DFT results

| crystal | space group | system | functional | theoretical band gap Eg [eV] |
|---|---|---|---|---|
| Ta2AuAl(110) slab | P4/mmm, no. 123 | 6.0 Å thick film | PBEsol | 0.00 |